{"formula": "tetragonal Mn2CoPd", "sg": "#123", "xc": "DFT (r2SCAN)", "EFG Vzz (Mn) [×10²¹ V/m²]": 0.17, "asymmetry parameter η of the Mn EFG tensor": 0.00, "Mn NQCC (absolute value) [MHz]": 1.37, "highest Mn NQR frequency [MHz]": 0.412, "EFG Vzz (Co) [×10²¹ V/m²]": 2.22, "asymmetry parameter η of the Co EFG tensor": 0.00}